* rhombohedral BaTiO3 [R3m], Zn on Ba's site: r²SCAN r_min(Zn–O), charge state q = +4 1.99 angstrom, off-center displacement of Zn (charge state +4) 1.11 angstrom, r_min(Zn–O), charge state q = +2 2.00 angstrom, off-center displacement of Zn (charge state +2) 0.88 angstrom, r_min(Zn–O), charge state q = 0 2.04 angstrom, off-center displacement of Zn (charge state 0) 1.12 angstrom